Formula & Symmetry & Theory & Result & measured \\
\hline
Si3Sb4 & Fd-3m & MACE-MPA-0 (machine-learned potential) & isotropic shear modulus μ (Hill approximation) 12.92 GPa; Young's modulus (Voigt–Reuss–Hill average) 35.61 GPa; elastic stiffness coefficient c11 59.61 GPa; elastic stiffness coefficient c12 43.04 GPa; elastic stiffness coefficient c44 17.42 GPa; ν_H 0.378 & - \\
WSO6 & P4/mmm & PET-OMAD-S (machine-learned potential) & isotropic shear modulus μ (Hill approximation) 130.3 GPa; Young's modulus (Voigt–Reuss–Hill average) 314.8 GPa; elastic stiffness coefficient c11 519.5 GPa; elastic stiffness coefficient c12 23.50 GPa; elastic stiffness coefficient c13 0.12 GPa; elastic stiffness coefficient c33 529.2 GPa & - \\
wolfram & Im-3m, No. 229 & GFN1-xTB (tight binding) & isotropic shear modulus μ (Hill approximation) 142.2 GPa; Young's modulus (Voigt–Reuss–Hill average) 365.6 GPa; elastic stiffness coefficient c11 429.1 GPa; elastic stiffness coefficient c12 212.6 GPa; elastic stiffness coefficient c44 170.6 GPa; ν_H 0.286 & shear modulus 160.6 GPa (293 K), Young's modulus 407 GPa (bcc, 298 K), C11 501 GPa (bcc, single crystal, 298 K), C12 198 GPa (cubic, single crystal, 293 K), C44 151.4 GPa (bcc, single crystal, 298 K), Poisson's ratio 0.27 (polycrystal, 298 K, typical value, isotropic) \\
YAgOSe & R3m & SevenNet-0 (machine-learned potential) & isotropic shear modulus μ (Hill approximation) 20.01 GPa; Young's modulus (Voigt–Reuss–Hill average) 54.79 GPa; elastic stiffness coefficient c11 115.7 GPa; elastic stiffness coefficient c12 64.62 GPa; elastic stiffness coefficient c13 53.34 GPa; elastic stiffness coefficient c33 75.40 GPa & - \\